Computed values

Within PBE, a neutral Na-on-Cr antisite in NaCrN2 (space group I-42d) (32-atom cell) (remark: doubtful) is found to have a spin polarisation near the Fermi level of 11.15 % and a net spin moment of the cell of 1.238 μB.

Substitutional Sb on the Si site (site 1 of 2) in tetragonal ordered Hf0.5Zr0.5SiO4 (space group I-4m2) (1 in every 6 substituted) was studied in MACE-MPA-0 (machine-learned potential), where its substitution energy equals 6.38 eV.

Within PBEsol, the neutral Si vacancy (next to 3 C and 1 Si) in trigonal SnSi4C (space group P3m1) (-1.6% biaxial strain in the (0001) plane of the ordered structure, 24-atom supercell) is found to have a density of states within about 0.4 eV of the Fermi level of 0.254 states/eV per atom.

Substitutional In on the Si site (site 4 of 8) in orthorhombic ordered Ge0.0625Si0.9375 (space group Amm2) (1 in every 30 substituted) was studied in PBEsol (remark: doubtful), where its substitution energy equals 1.28 eV.

A neutral Zr interstitial in Hf3ZrO8 (space group P-4m2) (48-atom cell, from the pure elements) was studied in PBEsol, where its formation energy equals 3.03 eV.

Within LDA, a 2D form of PtMnSe3S (remark: doubtful: it includes the strain energy of another functional's geometry) is found to have a formation energy of -0.29 eV/atom.

Within r2SCAN, the (001) surface of rock-salt ZrN (space group Fm-3m) (20.5 Å film) is found to have a mean distance to the nearest neighbour of 2.255 Å, a distance between the film's outermost nuclei of 18.43 Å and a shortest distance between two atoms of 2.145 Å.

In2Sc3GaN6 (space group Cm) was studied in MACE-MPA-0 (machine-learned potential), where its formation energy equals -0.90 eV/atom.